Simulation summary

Compound	Space group	Theory	Result
Rb2KMnH6	Fm-3m	r²SCAN	effective density of valence states at 300 K 1.5e+21 per cm³; distance to the valence top of the other spin 1.40 eV
monoclinic Ba₄Sr₂La₂Co₄O₁₅	Cc, monoclinic	r²SCAN+U	effective density of valence states at 300 K 7e+20 per cm³; distance to the next valence band of its spin 0.00 eV; distance to the valence top of the other spin 0.05 eV
triclinic CeBi₂NpO₈	P1̄, triclinic	r²SCAN	effective density of valence states at 300 K 1.3e+20 per cm³; distance to the next valence band of its spin 0.11 eV; distance to the valence top of the other spin 0.04 eV
triclinic LiCdF₄	P1̄, triclinic	r²SCAN	effective density of valence states at 300 K 3.4e+20 per cm³; distance to the next valence band of its spin 0.00 eV; distance to the valence top of the other spin 0.13 eV
trigonal Li₂AmF₆	P3̄1m, trigonal	r²SCAN	effective density of valence states at 300 K 5e+20 per cm³; distance to the next valence band of its spin 0.29 eV; distance to the valence top of the other spin 2.15 eV
trigonal PbZnMnF₆	P3̄1c, trigonal	r²SCAN+U	effective density of valence states at 300 K 1.5e+20 per cm³; distance to the next valence band of its spin 0.02 eV; distance to the valence top of the other spin 1.32 eV
tetragonal Th₃Am₂O₉	I4̄m2, tetragonal	r²SCAN	effective density of valence states at 300 K 2.4e+20 per cm³; distance to the next valence band of its spin 0.00 eV; distance to the valence top of the other spin 2.15 eV
triclinic C₄H₁₂Cu₃N₂₀	P1̄, triclinic	r²SCAN+rVV10	effective density of valence states at 300 K 6.2e+20 per cm³; distance to the next valence band of its spin 0.00 eV
monoclinic BaVO(H₂PO₄)(PO₄)·H₂O	P2₁/c, monoclinic	r²SCAN+U	effective density of valence states at 300 K 5.2e+20 per cm³; distance to the next valence band of its spin 0.00 eV; distance to the valence top of the other spin 1.52 eV
tetragonal AgPuMo₂O₈	I4̄, tetragonal	r²SCAN	effective density of valence states at 300 K 1.8e+21 per cm³; distance to the next valence band of its spin 0.27 eV; distance to the valence top of the other spin 1.80 eV
triclinic KMnCl₃·2H₂O	P1̄, triclinic	r²SCAN+U	effective density of valence states at 300 K 5.7e+20 per cm³; distance to the next valence band of its spin 0.09 eV; distance to the valence top of the other spin 1.11 eV
triclinic C₁₂H₁₆FeN₂O₈	P1̄, triclinic	r²SCAN+rVV10	effective density of valence states at 300 K 1e+21 per cm³; distance to the next valence band of its spin 2.67 eV; distance to the valence top of the other spin 1.12 eV
tetragonal GeVO₄	I4̄, tetragonal	r²SCAN+U	effective density of valence states at 300 K 3.1e+20 per cm³; distance to the next valence band of its spin 2.80 eV; distance to the valence top of the other spin 2.84 eV
trigonal AgMgRuF₆	P3̄1c, trigonal	r²SCAN	effective density of valence states at 300 K 7.2e+20 per cm³; distance to the next valence band of its spin 0.00 eV; distance to the valence top of the other spin 0.33 eV
rhombohedral SrIrF₆	R3̄, rhombohedral	r²SCAN	effective density of valence states at 300 K 1.9e+21 per cm³; distance to the next valence band of its spin 0.00 eV; distance to the valence top of the other spin 0.30 eV
monoclinic BaMoF₇	P2₁/c, monoclinic	r²SCAN+U	effective density of valence states at 300 K 1.3e+21 per cm³; distance to the next valence band of its spin 0.00 eV; distance to the valence top of the other spin 0.56 eV
Cs2VIBr5	I4mm	r²SCAN+U+rVV10	effective density of valence states at 300 K 5.2e+19 per cm³; distance to the next valence band of its spin 0.00 eV; distance to the valence top of the other spin 0.01 eV
triclinic RbWF₆	P1̄, triclinic	r²SCAN+U	effective density of valence states at 300 K 8.6e+20 per cm³
hexagonal Mn₃CrO₈	P6₃mc, hexagonal	r²SCAN+U	effective density of valence states at 300 K 4.9e+20 per cm³; distance to the next valence band of its spin 0.00 eV; distance to the valence top of the other spin 0.98 eV
monoclinic TlYCrBr₆	C2, monoclinic	r²SCAN+U+rVV10	effective density of valence states at 300 K 3.1e+20 per cm³; distance to the next valence band of its spin 0.81 eV; distance to the valence top of the other spin 1.12 eV
triclinic LiLaAmSbO₆	P1̄, triclinic	r²SCAN	effective density of valence states at 300 K 1e+21 per cm³; distance to the next valence band of its spin 0.01 eV; distance to the valence top of the other spin 1.86 eV
trigonal Ra₃Fe₃TaSi₂O₁₄	P321, trigonal	r²SCAN+U	effective density of valence states at 300 K 1.9e+20 per cm³; distance to the next valence band of its spin 0.02 eV; distance to the valence top of the other spin 0.15 eV
orthorhombic Gd₂PuO₆	Immm, orthorhombic	r²SCAN	effective density of valence states at 300 K 6.1e+19 per cm³; distance to the next valence band of its spin 0.36 eV; distance to the valence top of the other spin 0.68 eV
monoclinic KNp₂Br₆	C2/m, monoclinic	r²SCAN+rVV10	effective density of valence states at 300 K 1.2e+20 per cm³; distance to the next valence band of its spin 0.91 eV
NaCaMgCrSi4O12	C2	r²SCAN+U	effective density of valence states at 300 K 9.2e+20 per cm³; distance to the next valence band of its spin 0.06 eV; distance to the valence top of the other spin 0.82 eV
HfVO4	I41md	r²SCAN+U	effective density of valence states at 300 K 3.4e+20 per cm³; distance to the next valence band of its spin 0.00 eV; distance to the valence top of the other spin 0.82 eV
monoclinic CaMnGe₂O₇	C2, monoclinic	r²SCAN+U	effective density of valence states at 300 K 2.7e+20 per cm³; distance to the next valence band of its spin 0.16 eV; distance to the valence top of the other spin 0.04 eV
monoclinic RbPuGeSe₃	P2₁/m, monoclinic	r²SCAN+rVV10	effective density of valence states at 300 K 3.5e+20 per cm³; distance to the next valence band of its spin 0.00 eV; distance to the valence top of the other spin 0.67 eV
monoclinic LaBi₃Mn₄O₁₂	Pm, monoclinic	r²SCAN+U	effective density of valence states at 300 K 1.5e+20 per cm³; distance to the next valence band of its spin 0.36 eV; distance to the valence top of the other spin 0.84 eV
cubic Ba₂UCmO₆	Fm3̄m, cubic	r²SCAN+U	effective density of valence states at 300 K 4.1e+21 per cm³; distance to the next valence band of its spin 0.00 eV; distance to the valence top of the other spin 1.44 eV
monoclinic GdTa₄O₁₂	Pm, monoclinic	r²SCAN	effective density of valence states at 300 K 1.9e+20 per cm³; distance to the next valence band of its spin 0.00 eV; distance to the valence top of the other spin 0.07 eV
RbMnVCl6	C2	r²SCAN+U+rVV10	effective density of valence states at 300 K 7.7e+20 per cm³; distance to the next valence band of its spin 0.00 eV; distance to the valence top of the other spin 1.22 eV